Computed values

Compound	Symmetry	Case	Theory	Remark	Result
Hf₃SSe₅	P3m1, no. 156	-	r2SCAN+D3(BJ)	-	calculated widest DOS gap near the Fermi level E_F 0.778 eV; calculated ε(lowest unoccupied) − ε(highest occupied) 0.778 eV
boron nitride	P-6m2, no. 187	isolated sheet, 2L	DFT-LDA	-	cleavage energy E_cl 0.16 J/m^2
1T-TiSe2	P-3m1	sheet, 2 layers	SCAN	-	vacuum work function 5.47 eV
ordered AlP₀.₈As₀.₂(100) surface	I-4, no. 82	4.4 Å thick film	PBE+D3(BJ)	-	electron affinity χ 4.98 eV
CoCuAl	F-43m, no. 216	-	MACE-MPA-0 (machine-learned potential)	-	volume per atom 14.2 Å^3/atom
RuNi	R-3m	neutral B interstitial, 32-atom cell, Ni-rich	GGA-PBE	doubtful: it includes the strain energy of another functional's geometry	formation enthalpy 0.19 eV
Al2CS	R3m	(11-20) surface, 6.8 Å film	DFT-LDA	-	electron affinity χ 4.01 eV
B2 CoTi(110) surface	Pm-3m, no. 221	12.7 Å thick film	GGA-PBEsol	-	net magnetization 0.19 μ_B/atom
CoNi₄Si₁₀	Immm, no. 71	-	AM05	-	electronic density of states near the Fermi level (within about 0.4 eV) 0.232 states/eV per atom
ThAu₂Al₂	Cmme, no. 67	substitutional copper impurity at the gold site (5-fold site), 1 in every 12 substituted	r2SCAN meta-GGA	-	lattice constant a 6.194 Å; lattice parameter b 6.204 Å; lattice constant c 10.37 Å; mean dopant–neighbour distance over the 5 closest atoms 2.463 Å; lattice volume change on a per-atom basis -0.942 %
ordered Mg₀.₅Zn₀.₅O	P3m1, no. 156	substitutional nickel impurity at the zinc site, 1 in every 9 substituted	r2SCAN meta-GGA	-	energy of substitution 2.17 eV
Sn3GeC4	Pm	-	GGA-PBE	-	volume per atom 15.9 Å^3/atom
AlIn3Ga2As6	P1	-	GGA-PBE	-	volume per atom 26.8 Å^3/atom
hafnium oxide(100) surface	Pca2₁, no. 29	5.2 Å thick film	PET-OMAD-S (machine-learned potential)	-	surface formation energy 1.33 J/m^2
Ti₂P	P-62m, no. 189	neutral phosphorus monovacancy (site 2 of 2), 27 atoms per supercell	DFT-LDA	doubtful	electronic density of states near the Fermi level (within about 0.4 eV) 0.725 states/eV per atom
InTiF₄	P-43m, no. 215	substitutional lead impurity at the indium site, 1 in every 4 substituted	GGA-PBEsol	-	net spin magnetisation per cell 5.002 μB